Calculated properties

r2SCAN gives wurtzite GaN alloyed with Ca and Zr at 12.5% and 12.5% of the cation sites, respectively (no applied stress, one SQS realization with cell contents Ga36Ca6Zr6N48) (remark: not checked against measurements) an ε⊥(0) relative to c at fixed strain of 11.19 and a static k value along c at fixed strain of 13.37.
rev-vdW-DF2 gives the band of the symmetric Si-F stretch of F bonded to Si (one mode per cell) on amorphous SiO2 with 4.1 × 10¹⁴ F atoms/cm² (in-plane cell area of 1.5 nm²) (remark: such values missed their lab check in r2SCAN+rVV10; one small patch, and a learned potential made the glass) a harmonic frequency of 874 cm^-1.
rev-vdW-DF2 gives an AbC BcA-stacked parallel PtS2 bilayer (stacking sequence read from the bottom up, capital letters denote anions) (remark: not checked against measurements) an absolute VBM position (referenced to the vacuum above) of -6.135 eV and a conduction band minimum relative to the top vacuum level of -4.969 eV.
r2SCAN gives an O atom (bonded to 2 In, 1 Ga and 1 Zn; 3.28 Å from the defect) at interstitial H (charge -1; as H on metal; nearest metals Zn at 1.7 Å, In at 1.9 Å, Zn at 3.2 Å, Ga at 3.3 Å and Ga at 3.3 Å) in amorphous oxide with a metal composition of In:Ga:Zn = 1:1:2 (remark: not checked against measurements; a learned potential made the glass; usually not the lowest form at this charge; without the cell's charged background, about 0.2 eV higher per unit of positive charge; with the core hole its sign may differ) an O 1s binding energy shift in the initial-state approximation, relative to the O mean in the pristine film of 0.25 eV and an initial-state contribution to the O 1s binding energy shift, referenced to the same atom with no defect present of -0.01 eV.
PBEsol on r2SCAN geometries predicts that an additional thallium atom in the amorphous SiO2 matrix (net charge 0, mean of per-cell minimum-energy sites) (remark: not checked against measurements; a learned potential made the glass) has a solution energy with respect to elemental bulk Tl of 2.13 eV and a solution energy relative to a free Tl atom of -0.25 eV.
RPBE-D3//r2SCAN+rVV10 predicts that NH3 adsorbed on hydroxylated monoclinic ZrO2(001), with 7.5 bridging OH per nm² (coverage 0.93 per nm², intact) (remark: not checked against measurements) has an adsorption energy, defined as E(adsorbate/surface) − E(surface) − E(free adsorbate) of -0.92 eV.
rev-vdW-DF2 on r2SCAN+rVV10 geometries predicts that the reaction Si-N + NH3 → Si-NH2 + H-N of one molecule with one Si-N bond in a-SiN:H ([H] = 20 at.%, cell composition Si44N62H26) (minimum over the sampled bonds of this type) (remark: the same calculation in r2SCAN+rVV10 missed its lab check on reaction energies; the glass is a bond-switching model; includes a lasting rearrangement of the glass) has an overall reaction energy from the free gas molecule and guest-free glass to the product (negative if downhill) of -0.75 eV.
PBEsol + Boltzmann transport with a constant mean free path gives InPd in Pm-3m (r2SCAN-optimized geometry) (remark: the same calculation in r2SCAN missed its lab check) an ordinary low-field Hall coefficient RH at 295 K (negative for electrons) of 0.464 ×10⁻¹⁰ m³/C.
RPBE//rev-vdW-DF2 predicts that the reaction CH3I* → CH3* + I* on Si-terminated IrSi(011) (axes b < a < c) (remark: not checked against measurements) has a ΔE_rxn (species adsorbed separately) of -1.79 eV.
HSE06 predicts that wurtzite-structure Al0.75Sc0.25N with 33.3% of its cation sites occupied by Ga (zero stress, one Al20Ga16Sc12N48 special quasirandom structure (SQS), single-domain) (remark: not checked against measurements) has an elastic constant C11 of 321 GPa, an elastic constant C12 of 143 GPa, an elastic constant C13 of 124 GPa, an elastic constant C33 of 266 GPa and an elastic constant C44 of 96 GPa.
RPBE ΔSCF on r2SCAN+rVV10 geometries predicts that a surface Ru atom (bonded to H and 9 Ru, and to Si of the adsorbate; 1.2 Å below the adsorbate-free surface's top heavy atom) beside reacted SiH3(NMe2) (split into C2H7NSi (on Ru) and 2 × H (on Ru)) on Ru(0001), with a quarter layer of O in hcp hollows (2×2) (coverage 0.99 per nm²) (remark: its lab check passed, but had no case like this; other products may be lower) has a Ru 3d5/2 core-electron binding energy (CEBE) from EF on a scale anchored to one measured line of 279.71 eV and a Ru 3d5/2 binding energy shift relative to the substrate peak of -0.28 eV.
r2SCAN predicts that Si in Fd-3m ([111] tensile test under a steady hydrostatic tensile preload of 2 GPa, otherwise free to deform, stress and strain zeroed after preloading) has a transverse strain along [1-10] at 15% tensile strain of -1.2 %, a transverse strain along [1-10] at 17.5% tensile strain of -1.2 % and a transverse strain along [1-10] at 20% tensile strain of -1.3 %.
HSE06 (relaxed in HSE06) gives F on O's site in amorphous In2O3 (at an O site originally bonded to In at 2.09 Å, In at 2.10 Å, In at 2.17 Å, Fermi level at the conduction band minimum, against ½F2 and ½O2) (remark: a learned potential made the glass; not checked against measurements; one site in one model) a ΔEf (charge +1) of -1.66 eV and a ΔEf (charge -1) of 0.76 eV.
transition-state theory on HSE06-D3(BJ)//r2SCAN+rVV10 predicts that the reaction [C5H7O2]* + HfCp2Cl2 → Cl* + [C5H7O2]Hf(C5H5)2Cl* (HfCp2Cl2 = dichlorobis(cyclopentadienyl)hafnium) at a full inhibitor layer of acetylacetone (enol) (bound by Hacac + OH* → C5H7O2* + H2O; 3.3 per nm²) on a-HfO2 with a surface OH coverage of 6.7 per nm² (1.19 nm² surface unit cell, gas-phase pressure of 10 Pa) (remark: not checked against measurements; from a constrained structure, not a true saddle; one patch of a glass that a learned potential made; with estimated vibrations) has an Arrhenius activation energy at 250 °C, relative to the adsorbed state of 2.24 eV, a log k (base 10, k in s⁻¹) for the surface reaction from the adsorbed state at 250 °C of -8.1, a log10(k_rev/s⁻¹) at 250 °C of -1.3 and a log10 of the site-normalised forward rate (s⁻¹) at 250 °C, reverse step neglected of -15.0.
LDA predicts that polar orthorhombic (Pca21) HfO2 with Al on 12.5% of the cation sites, Ti on 6.25% of the cation sites and compensating vacancies on 3.12% of the O sites (stress-free, one quasi-random Hf26Al4Ti2O62 cell) (remark: not checked against measurements; uncertain, as one strain is very soft) has a BH of 183 GPa and a Hill average of the shear modulus, μH of 82 GPa.
RPBE//r2SCAN+rVV10 gives the reaction 1/2 F2(g) → F(surface) on Mo(100) + 5.1 F/nm² (adsorbed on the bare surface) (surface area of 0.79 nm² per cell) (remark: r2SCAN+rVV10 missed its lab check; r2SCAN+rVV10's magnetism here may be an artefact) a ΔEr averaged over coverage from 0 to this value of -4.00 eV and an average ΔE of reaction over the coverage range from 2.5 per nm² to the present coverage of -4.00 eV.